Task: estimate the transition-state theory on optB88-vdW//r2SCAN+rVV10 (no better than guessing on published processes) result for the initial uptake of MoOF4 after the inhibitor acetylacetone (enol) (100 Pa; a layer with a one-molecule gap in each cell wherever it stays) on pair of bare Mo(110) and, as its reference, amorphous SiO2 with 4.1 OH/nm² (gas-phase precursor at a pressure of 10 Pa) (remark: r2SCAN+rVV10 missed its lab check on sticking probabilities; first steps on ideal surfaces, not a film's selectivity; one patch of a glass that a learned potential made; the limits are for a further step that takes 1 s or no time; the slab has a lower form; this approach missed its lab check on selectivity; uptake on Mo(110) may be too high).
Answer: lower limit of log10 of the uptake rate on Mo(110) over that on SiO2 (550 °C) 0.4 and upper limit of log10 of the uptake rate on Mo(110) over that on SiO2 (550 °C) 1.5